Computed values

Crystal & System & Functional & Remark & Result \\
\hline
O vacancy close to the SiO$_2$/GaN interface for the two polar orientations of GaN & 1.2 Å into the amorphous SiO2 from interface 1, the Ga face, (0001), of GaN against SiO2, total charge +2, reaction: H in the O vacancy + H on a nearby anion → the vacancy + H2 & DFT (r2SCAN) & one path at one site in one model; an end point may not be fully relaxed; not checked against measurements & E$_{TS}$ − E$_{IS}$ 0.48 eV; energy of the transition state relative to the final state 0.68 eV; reaction energy -0.19 eV \\
near-interface oxygen vacancy in a-La$_2$O$_3$/a-SiO$_2$ & 2.4 Å into the amorphous La2O3 from interface 1, total charge 0, reaction: the O vacancy + H2 → 2 H on its cations & r²SCAN+rVV10 & one path at one site in one model; the start was held apart, and is no minimum; a doubtful saddle; no saddle lies above both ends; a lower spin state wasn't relaxed; not checked against measurements & E$_{TS}$ − E$_{IS}$ 0.00 eV \\
O vacancy in the interfacial region between an amorphous Al$_2$O$_3$ film and the SnO(001) substrate & 6.0 Å into the amorphous Al2O3 from interface 1, total charge +1, reaction: H in the O vacancy → the vacancy + H on a nearby anion & HISS & one path at one site in one model; not checked against measurements & E$_{TS}$ − E$_{IS}$ 2.88 eV; energy of the transition state relative to the final state 0.35 eV; reaction energy 2.53 eV \\
germanium dangling bond back-bonded to three germanium atoms near the interface of GeO$_2$ with Ge(001) & 0.9 Å into the Ge from interface 1, total charge 0, reaction: among the atoms of Ge• + NH3, a step that breaks Ge-Ge and N-H and forms Ge-H and Ge-N & HISS & one path at one site in one model; a more direct path may be much lower; an end point may not be fully relaxed; may include a change elsewhere in the stack; more than one step, with one saddle converged; not checked against measurements & E$_{TS}$ − E$_{IS}$ 2.26 eV \\
regular Si-O bond near the interface of HfO2/nitrided SiO2 on Si(001) & 1.4 Å into the amorphous SiO2 from interface 2, the first interface of SiO2 with HfO2, total charge 0, reaction: among the atoms of Si-O + a free H atom, a step that breaks Hf-O and Hf-O and forms Hf-O, Hf-O, Hf-O and O-H & r²SCAN+rVV10 & one path at one site in one model; a more direct path may be much lower; the path may cross electronic states; may include a change elsewhere in the stack; not checked against measurements & E$_{TS}$ − E$_{IS}$ 1.06 eV \\
near-interface oxygen vacancy in a-Al$_2$O$_3$/a-SiO$_2$ & 2.1 Å into the amorphous Al2O3 from interface 1, total charge +2, reaction: H in the O vacancy + H on a nearby anion → the vacancy + H2 & DFT (r2SCAN) & one path at one site in one model; an end point may not be fully relaxed; may include a change elsewhere in the stack; the reactants have a lower arrangement; not checked against measurements & E$_{TS}$ − E$_{IS}$ 0.99 eV; reaction energy -0.07 eV \\
a Si dangling bond (backed by two N and one O) near the interface of Si2N2O on Si(001) & 3.4 Å into the amorphous Si2N2O from interface 2, total charge 0, reaction: Si• + HF → Si-F + H & DFT (r2SCAN) & one path at one site in one model; the released atom ends up bonded, not free; an end point may not be fully relaxed; the climb out of an intermediate well exceeds this barrier; more than one step, with one saddle converged; the reactants have a lower arrangement; not checked against measurements & E$_{TS}$ − E$_{IS}$ 0.93 eV \\
an O vacancy near the interface of amorphous HfO2 on amorphous In3GaZn2O8 & 2.0 Å into the amorphous In3GaZn2O8 from interface 2, total charge 0, reaction: the O vacancy + H2 → 2 H on its cations & hybrid DFT (HSE06) & one path at one site in one model; only one step of a longer route, starting from an intermediate; not checked against measurements & E$_{TS}$ − E$_{IS}$ 0.59 eV; energy of the transition state relative to the final state 0.81 eV; reaction energy -0.22 eV \\
near-interface oxygen vacancy in a-Hf$_{0.5}$Zr$_{0.5}$O$_2$/a-SiO$_2$ & 0.8 Å into the amorphous SiO2 from interface 1, total charge +1, reaction: H in the O vacancy → the vacancy + H on a nearby anion & DFT (r2SCAN) & one path at one site in one model; not checked against measurements & E$_{TS}$ − E$_{IS}$ 1.13 eV; energy of the transition state relative to the final state 1.73 eV; reaction energy -0.60 eV \\
regular silicon–oxygen bond near the interface of SiO$_2$ on the polar faces of 4H-SiC (model 3) & 0.2 Å into the amorphous SiO2 from interface 1, the Si face, (0001), of 4H-SiC against SiO2, total charge 0, reaction: Si-O + HF → Si-F + H-O & RPBE & one path at one site in one model; not checked against measurements & E$_{TS}$ − E$_{IS}$ 0.75 eV; energy of the transition state relative to the final state 1.65 eV; reaction energy -0.90 eV \\
near-interface N dangling bond back-bonded to two Si and one Ga for Si$_3$N$_4$ on polar Al$_{0.25}$Ga$_{0.75}$N faces & 1.4 Å into the amorphous Si3N4 from interface 1, the metal face, (0001), of Al0.25Ga0.75N against Si3N4, total charge 0, reaction: N-H → bare N + H on a nearby anion & hybrid DFT (HSE06) & one path at one site in one model; a route with other bond changes is lower; not checked against measurements & E$_{TS}$ − E$_{IS}$ 1.33 eV; energy of the transition state relative to the final state 0.35 eV \\
Si-O• defect near the SiO$_2$/Si(111) interface in interface model 2 & 0.7 Å into the amorphous SiO2 from interface 2, total charge 0, reaction: O-H → bare O + H in a nearby bond & hybrid DFT (HSE06) & one path at one site in one model; not checked against measurements & E$_{TS}$ − E$_{IS}$ 2.93 eV; energy of the transition state relative to the final state 0.74 eV; reaction energy 2.20 eV \\
Ge dangling bond backed by two Si and one Ge near the interface of SiO$_2$ on relaxed Si$_{0.25}$Ge$_{0.75}$(001) & 0.9 Å into the Si0.25Ge0.75 from interface 1, total charge -1, reaction: Ge-H + H in a bond of the channel → bare Ge + H2 & HISS & one path at one site in one model; the bonds that change differ from those named; the same calculation in HSE06 missed its lab check & E$_{TS}$ − E$_{IS}$ 0.58 eV; energy of the transition state relative to the final state 0.92 eV; reaction energy -0.34 eV \\
an As dangling bond (backed by two Ga and one Al) near the interface of Al2O3 on As-terminated GaAs(001) & 1.0 Å into the GaAs from interface 2, the lower As-terminated (001) face of GaAs against Al2O3, total charge 0, reaction: As• + NH3 → As-NH2 + H & hybrid DFT (HSE06) & one path at one site in one model; the released atom ends up bonded, not free; not checked against measurements & E$_{TS}$ − E$_{IS}$ 1.43 eV; energy of the transition state relative to the final state 1.52 eV; reaction energy -0.09 eV \\
an O vacancy near the interface of HfO2 on Si(001) & 6.5 Å into the amorphous HfO2 from interface 1, the upper (001) face of Si against HfO2, total charge +2, reaction: H in the O vacancy + H on a nearby anion → the vacancy + H2 & DFT (r2SCAN) & one path at one site in one model; the H2 is bound to the site; a doubtful saddle; no saddle lies above both ends; not checked against measurements & E$_{TS}$ − E$_{IS}$ 0.96 eV \\
Ge dangling bond backed by two Si and one Ge near the interface of SiO$_2$ on relaxed Si$_{0.5}$Ge$_{0.5}$(001) & 1.4 Å into the Si0.5Ge0.5 from interface 1, total charge 0, reaction: Ge• + HF → Ge-F + H & hybrid DFT (HSE06) & one path at one site in one model; the released atom ends up bonded, not free; not checked against measurements & E$_{TS}$ − E$_{IS}$ 1.80 eV; energy of the transition state relative to the final state 1.15 eV; reaction energy 0.65 eV \\
near-interfacial oxygen vacancy in the HfO$_2$/Ge(001) system & 0.4 Å into the amorphous HfO2 from interface 1, the upper (001) face of Ge against HfO2, total charge 0, reaction: the O vacancy + H2 → 2 H on its cations & DFT (r2SCAN) & one path at one site in one model; the bonds that change differ from those named; not checked against measurements & E$_{TS}$ − E$_{IS}$ 1.35 eV; energy of the transition state relative to the final state 1.81 eV; reaction energy -0.46 eV \\
a regular Si-Si bond near the interface of SiO2 on Si0.75Ge0.25(001) strained to Si & 1.5 Å into the Si0.75Ge0.25 from interface 1, total charge 0, reaction: Si-Si + HF → Si-F + H-Si & hybrid DFT (HSE06) & one path at one site in one model; more than one step, with one saddle converged; not checked against measurements & E$_{TS}$ − E$_{IS}$ 0.19 eV; energy of the transition state relative to the final state 1.83 eV \\
V_O near the orthorhombic HfO$_2$(100)/amorphous SiO$_2$ interface & 0.3 Å into the orthorhombic HfO2 from interface 1, total charge +2, reaction: H in the O vacancy + H on a nearby anion → the vacancy + H2 & HISS & one path at one site in one model; an end point may not be fully relaxed; the climb out of an intermediate well exceeds this barrier; more than one step, with one saddle converged; not checked against measurements & E$_{TS}$ − E$_{IS}$ 0.23 eV \\
near-interface oxygen vacancy in a-La$_2$O$_3$/a-HfO$_2$ & 5.7 Å into the amorphous La2O3 from interface 1, total charge +1, reaction: H in the O vacancy → the vacancy + H on a nearby anion & hybrid DFT (HSE06) & one path at one site in one model; not checked against measurements & E$_{TS}$ − E$_{IS}$ 2.26 eV; energy of the transition state relative to the final state 0.41 eV; reaction energy 1.85 eV \\
V_O defect in the vicinity of the interface between Al$_2$O$_3$ and the As-terminated (001) surface of In$_{0.5}$Ga$_{0.5}$As & 1.8 Å into the amorphous Al2O3 from interface 1, the upper As-terminated (001) face of In0.5Ga0.5As against Al2O3, total charge 0, reaction: the O vacancy + H2 → 2 H on its cations & r²SCAN+rVV10 & one path at one site in one model; not checked against measurements & E$_{TS}$ − E$_{IS}$ 0.14 eV; energy of the transition state relative to the final state 1.87 eV; reaction energy -1.74 eV \\
an O vacancy near the interface of Al2O3 on Al0.25Ga0.75N(0001) & 1.1 Å into the amorphous Al2O3 from interface 1, the Ga face, (0001), of Al0.25Ga0.75N against Al2O3, total charge 0, reaction: the O vacancy + H2 → 2 H on its cations & RPBE & one path at one site in one model; the start was held apart, and is no minimum; a doubtful saddle; no saddle lies above both ends; not checked against measurements & E$_{TS}$ − E$_{IS}$ 0.00 eV \\
a Si dangling bond (backed by three N) near the interface of Si3N4 on GaN(1-100) & 4.5 Å into the amorphous Si3N4 from interface 1, total charge 0, reaction: Si• + H2 → Si-H + H & HISS & one path at one site in one model; the released atom ends up bonded, not free; not checked against measurements & E$_{TS}$ − E$_{IS}$ 0.54 eV \\
O vacancy near the HfO$_2$/SiO$_2$/Si$_{0.75}$Ge$_{0.25}$(001) interface (Si$_{0.75}$Ge$_{0.25}$ strained to Si) & 0.3 Å into the Si0.75Ge0.25 from interface 1, the upper (001) face of Si0.75Ge0.25 against SiO2, total charge 0, reaction: Si-Si + H2O → Si-OH + H-Si & hybrid DFT (HSE06) & one path at one site in one model; the molecule starts bonded to another atom; not checked against measurements & E$_{TS}$ − E$_{IS}$ 3.30 eV; reaction energy 1.61 eV \\